{"formula": "AuCuSn2", "sg": "#1", "case": "neutral interstitial Sn (Sn(i)), 24-atom cell, from the pure elements", "xc": "r²SCAN+D3(BJ)", "remark": "doubtful: it includes the strain energy of another functional's geometry", "formation energy [eV]": 1.15}
{"formula": "Cs2BiCl5", "sg": "#107", "case": "neutral vacancy on the Cs sublattice (VCs), 32-atom cell, from the pure elements", "xc": "AM05", "remark": "doubtful: it includes the strain energy of another functional's geometry", "formation energy [eV]": 4.74}
{"formula": "CsHgAlF6", "sg": "#149", "case": "neutral interstitial F (F(i)), 27-atom cell, from the pure elements", "xc": "DFT-LDA", "remark": "doubtful: it includes the strain energy of another functional's geometry", "formation energy [eV]": -0.01}
{"formula": "V4PS8", "sg": "#216", "case": "neutral vacancy on the vanadium sublattice (v(V)), 26-atom cell, from the pure elements", "xc": "DFT (PBEsol)", "formation energy [eV]": 2.95}
{"formula": "BaPtIn5", "sg": "#123", "case": "neutral vacancy on the In sublattice (VIn) (3-fold site), 28-atom cell, from the pure elements", "xc": "HSE06 hybrid DFT", "remark": "doubtful: it includes the strain energy of another functional's geometry", "formation energy [eV]": 0.94}
{"formula": "Zr2TaSnSe8", "case": "neutral Se vacancy (site 4 of 8) in a sheet, 36-atom cell, from the pure elements", "xc": "r2SCAN meta-GGA", "formation energy [eV]": 2.24}
{"formula": "Hf2Zr5NbN8", "sg": "P2/m", "case": "neutral Nb-on-Zr antisite (site 2 of 2), 32-atom cell, from the pure elements", "xc": "BEEF-vdW", "remark": "doubtful: it includes the strain energy of another functional's geometry", "formation energy [eV]": 1.50}
{"formula": "TiMoSe3Te", "sg": "#156", "case": "neutral Te on the Ti site (TeTi), 24-atom cell, from the pure elements", "xc": "SevenNet-l3i5 (machine-learned potential)", "remark": "doubtful: it includes the strain energy of another functional's geometry", "formation energy [eV]": 4.89}
{"formula": "RuCoGa2", "sg": "#225", "case": "neutral vacancy on the Ga sublattice (VGa), 32-atom cell, from the pure elements", "xc": "DFT (PBEsol)", "remark": "doubtful", "formation energy [eV]": 3.03}
{"formula": "Ta2NbCN2", "sg": "#8", "case": "neutral vacancy on the C sublattice (VC) (next to 6 Ta), 36-atom cell, from the pure elements", "xc": "r2SCAN meta-GGA", "formation energy [eV]": 2.06}
{"formula": "TaMoS4", "sg": "P-6m2", "case": "neutral Ta-on-Mo antisite, 24-atom cell, from the pure elements", "xc": "r²SCAN+D3(BJ)", "formation energy [eV]": -0.71}
{"formula": "MgPd2As", "sg": "#62", "case": "neutral Pd on the Mg site (PdMg), 32-atom cell, from the pure elements", "xc": "PET-MAD-S 1.6 (machine-learned potential)", "formation energy [eV]": 1.18}
{"formula": "BaAg2GeSSe3", "sg": "#1", "case": "neutral vacancy on the Se sublattice (VSe) (site 1 of 3), 32-atom cell, from the pure elements", "xc": "MACE-MPA-0+D3(BJ) (machine-learned potential)", "formation energy [eV]": 1.74}
{"formula": "Cd6ZnTe7", "sg": "#160", "case": "neutral vacancy on the Cd sublattice (VCd) (site 5 of 6), 42-atom cell, from the pure elements", "xc": "DFT (PBEsol)", "formation energy [eV]": 2.39}
{"formula": "Ta3Nb5As3P5", "sg": "#8", "case": "neutral P on the As site (PAs) (site 2 of 3), 32-atom cell, from the pure elements", "xc": "DFT (PBEsol)", "formation energy [eV]": -0.68}
{"formula": "In2Ga3N5", "sg": "#44", "case": "neutral vacancy on the Ga sublattice (VGa) (site 2 of 2), 30-atom cell, from the pure elements", "xc": "PET-OMat-S (machine-learned potential)", "formation energy [eV]": 7.27}
{"formula": "HfTiRh6", "sg": "#123", "case": "neutral Ti on the Hf site (TiHf), 32-atom cell, from the pure elements", "xc": "r²SCAN+rVV10+SOC", "formation energy [eV]": 0.45}
{"formula": "Bi3AsS3", "sg": "#11", "case": "neutral Bi on the S site (BiS) (site 2 of 3), 28-atom cell, from the pure elements", "xc": "SCAN", "remark": "doubtful: it includes the strain energy of another functional's geometry", "formation energy [eV]": 1.59}
{"formula": "Cs2PdI2Br4", "sg": "I4/mmm", "case": "neutral I-on-Pd antisite, 36-atom cell, from the pure elements", "xc": "GAM", "remark": "doubtful: it includes the strain energy of another functional's geometry", "formation energy [eV]": 2.14}
{"formula": "RbPd2F5", "sg": "Imma", "case": "neutral Rb vacancy, 32-atom cell, from the pure elements", "xc": "DFT (PBEsol)", "formation energy [eV]": 3.84}
{"formula": "In4Ga2Se5S", "sg": "P3m1", "case": "neutral In vacancy (site 3 of 4), 36-atom cell, from the pure elements", "xc": "PET-OMAD-S+D3(BJ) (machine-learned potential)", "formation energy [eV]": 2.23}
{"formula": "Mg3Ir2ZnSi2", "sg": "P3m1", "case": "neutral Mg-on-Ir antisite (site 2 of 2), 32-atom cell, from the pure elements", "xc": "HSE06 hybrid DFT", "remark": "doubtful: it includes the strain energy of another functional's geometry", "formation energy [eV]": 3.86}
{"formula": "ZrN", "sg": "#139", "case": "neutral vacancy on the Zr sublattice (VZr), under +1.6% of biaxial strain in the (001) plane, 32-atom cell, Zr-rich", "xc": "DFT (PBEsol)", "formation energy [eV]": 3.78}
{"formula": "Fe5Co2Ni", "sg": "#6", "case": "neutral vacancy on the Ni sublattice (VNi), 32-atom cell, from the pure elements", "xc": "DFT (PBEsol)", "formation energy [eV]": 2.02}